DFT results

compound & space group & functional & remark & B/G & longitudinal wave velocity [km s⁻¹] & transverse acoustic velocity [km s⁻¹] & average acoustic velocity [km s⁻¹] & Debye temperature (ΘD) [K] & minimum lattice contribution to the thermal conductivity [W m-1 K-1] \\
\hline
NaSCN·2H2O & P-1, no. 2 & r2SCAN+rVV10 & - & 2.77 & 4.18 & 2.06 & 2.32 & 299 & 0.87 \\
CaYO(BO3) & Pnma, no. 62 & r2SCAN meta-GGA & - & 2.04 & 6.69 & 3.64 & 4.06 & 517 & 1.4 \\
Y4AuTe2S & P2/m, no. 10 & r2SCAN+rVV10 & metallic, and in good metals electrons carry most of the heat & 1.98 & 4.22 & 2.32 & 2.58 & 259 & 0.56 \\
Y3Pd2Al & P4/mmm & r2SCAN meta-GGA & metallic, and in good metals electrons carry most of the heat & 2.52 & 4.47 & 2.28 & 2.55 & 270 & 0.63 \\
MgZnGe & Pnma, no. 62 & r2SCAN meta-GGA & metallic, and in good metals electrons carry most of the heat & 2.54 & 4.63 & 2.36 & 2.64 & 302 & 0.77 \\
Zr2CuN & Cmcm, no. 63 & r2SCAN meta-GGA & metallic, and in good metals electrons carry most of the heat & 2.19 & 6.08 & 3.24 & 3.62 & 437 & 1.2 \\
La2YAg6 & P6/mmm, no. 191 & r2SCAN meta-GGA & metallic, and in good metals electrons carry most of the heat & 3.60 & 3.28 & 1.48 & 1.67 & 173 & 0.42 \\
Hg3CdTe4 & P-43m & r2SCAN+rVV10 & - & 3.23 & 2.88 & 1.35 & 1.52 & 138 & 0.29 \\